Calculated properties

Within r²SCAN, VPtSi (space group Pnma, #62) is found to have an elastic constant (C44) of 105 GPa, an elastic constant (C55) of 108 GPa and an elastic constant (C66) of 115 GPa.